We ran r2SCAN meta-GGA on GdInO2 (R-3m) and found that its density is 7.34 g/cm³, its energy above competing phases is 324 meV/atom and its cohesive energy is 5.41 eV/atom.